DFT results

Q: What does DD-r2SCAN give for C on O's site in monoclinic HfO2 in P21/c (on the O site with 3 Hf neighbours at a mean 2.08 Å, net spin 1 μB at charge +5 and 0 μB at charge +4) (remark: it has rearranged away from the named sites; one charge is never the lowest (negative U); from an extrapolated curve; such values missed their lab check)?
A: The structural relaxation energy of the q = +5 state from the atomic positions of the q = +4 state is 2.64 eV.

Task: estimate the HISS result for the Si vacancy neighboring O replacing C in 4H-SiC in P6₃mc, hexagonal (at the h site of C and the k site of Si, spin moment 1 μB in charge state -1 and 0 μB in charge state -2) (remark: such values missed their lab check).
Answer: structural relaxation energy of the q = -1 state from the atomic positions of the q = -2 state 0.46 eV, mean number of phonons emitted (Huang–Rhys factor) on relaxing in charge state -1 from the charge -2 geometry 6.0, effective vibrational quantum ħΩ at charge -1 along the generalized coordinate Q between charge states -1 and -2 69 meV, structural relaxation energy of the q = -2 state from the atomic positions of the q = -1 state 0.47 eV, mean number of phonons emitted (Huang–Rhys factor) on relaxing in charge state -2 from the charge -1 geometry 6.0 and effective vibrational quantum ħΩ at charge -2 along the generalized coordinate Q between charge states -1 and -2 73 meV

Task: estimate the HSE result for interstitial H neighboring W replacing In in ZnGaInO₄ in P2/m, monoclinic (with an ordered cation distribution, In sublattice site surrounded by 6 O at 2.19 Å on average, net spin moment 1 μB when the charge is +3 and 2 μB when it is +2) (remark: the pair isn't bound at some charges; such values missed their lab check).
Answer: structural relaxation energy of the q = +3 state from the atomic positions of the q = +2 state 0.91 eV, mean number of phonons emitted (Huang–Rhys factor) on relaxing in charge state +3 from the charge +2 geometry 20, effective vibrational quantum ħΩ at charge +3 along the generalized coordinate Q between charge states +3 and +2 40 meV, effective vibrational quantum ħΩ at charge +2 along the generalized coordinate Q between charge states +3 and +2 38 meV and free-to-bound emission linewidth at 0 K (hole capture in charge state +2) 0.48 eV

Q: What does r²SCAN give for a Zn substitutional neighboring a C substitutional in Si (total magnetic moment 2 μB for q = 0 and 1 μB for q = -1) (remark: the spin is unsure; depends on the cell's size; from an extrapolated curve; such values missed their lab check)?
A: The structural relaxation energy of the q = -1 state from the atomic positions of the q = 0 state is 0.08 eV and the mean number of phonons emitted (Huang–Rhys factor) on relaxing in charge state -1 from the charge 0 geometry is 3.2.

Task: estimate the r²SCAN result for Hg replacing Si in low quartz (SiO₂) (spin-polarized, total moment 0 μB at charge state 0 and 1 μB at charge state -1, not the lowest-energy structure but a metastable one at charge state 0) (remark: a lower electronic state was found; such values missed their lab check).
Answer: structural relaxation energy of the q = 0 state from the atomic positions of the q = -1 state 0.76 eV and structural relaxation energy of the q = -1 state from the atomic positions of the q = 0 state 1.26 eV

Task: estimate the r²SCAN result for interstitial Ga in beta-Ga₂O₃ in C2/m, monoclinic (total magnetic moment 1 μB for q = +2 and 0 μB for q = +1) (remark: one charge is never the lowest (negative U); such values missed their lab check).
Answer: structural relaxation energy of the q = +2 state from the atomic positions of the q = +1 state 1.11 eV, mean number of phonons emitted (Huang–Rhys factor) on relaxing in charge state +2 from the charge +1 geometry 32, effective vibrational quantum ħΩ at charge +2 along the generalized coordinate Q between charge states +2 and +1 28 meV and effective vibrational quantum ħΩ at charge +1 along the generalized coordinate Q between charge states +2 and +1 31 meV

Q: What does HSE give for interstitial Ru in α-Al2O3 in R-3c (net spin 1 μB at charge +3 and 0 μB at charge +2, in a metastable form at charge +2) (remark: such values missed their lab check)?
A: The structural relaxation energy of the q = +3 state from the atomic positions of the q = +2 state is 1.07 eV, the mean number of phonons emitted (Huang–Rhys factor) on relaxing in charge state +3 from the charge +2 geometry is 13, the effective vibrational quantum ħΩ at charge +3 along the generalized coordinate Q between charge states +3 and +2 is 76 meV, the structural relaxation energy of the q = +2 state from the atomic positions of the q = +3 state is 1.09 eV, the mean number of phonons emitted (Huang–Rhys factor) on relaxing in charge state +2 from the charge +3 geometry is 13 and the effective vibrational quantum ħΩ at charge +2 along the generalized coordinate Q between charge states +3 and +2 is 77 meV.

Q: What does r²SCAN give for interstitial H in β-Si₃N₄ in P6₃/m, hexagonal (spin-polarized, total moment 0 μB at charge state +1 and 1 μB at charge state 0, not the lowest-energy structure but a metastable one at charge state +1) (remark: a lower electronic state was found; one charge is never the lowest (negative U); such values missed their lab check)?
A: The structural relaxation energy of the q = +1 state from the atomic positions of the q = 0 state is 3.78 eV.